Calculated properties

O6Si2Ti [C2] | DFT (r2SCAN) (remark: doubtful: it includes the strain energy of another functional's geometry) | excess enthalpy over a mechanical mixture of P3221 SiO2 and P3221 TiO2: 8.552 meV per atom